compound  symmetry  case  theory  result
alpha-aluminium oxide  -  chlorine–chlorine complex (Cl(O)–Cl(O))  r²SCAN  E_rel (lowest found at r = 3.79 Å, q = +2, zero at the nearest pair) 1.26 eV; E_rel (lowest found at r = 3.96 Å, q = +2, zero at the nearest pair) 0.25 eV; E_rel (lowest found at r = 4.34 Å, q = +2, zero at the nearest pair) 0.54 eV
AgCuSe₄SnZn  I4̄  lithium-on-zinc substitution (Li(Zn))  r²SCAN+rVV10 with HSE06 band edges  transition level ε(1−/0) measured from the VBM 0.03 eV; transition level ε(1−/0) measured down from the CBM 0.76 eV